First-principles data

crystal; system; theory; remark; harmonic normal-mode frequency [cm^-1]
α-cristobalite SiO2(101) with 4.9 single silanols per nm²; band of the bend of OH bonded to In and Si (one mode per cell) at the reacting site before the step In-O-H* + HfCl4 → In-O-HfCl3* + HCl (earlier: InMe3 binds at O-H and loses Me as CH4, then H2O replaces the grafted group's Me with OH, releasing CH4 (twice)), 1.6 nm² cell; GGA-PBEsol; such values missed their lab check in r2SCAN+rVV10; 1231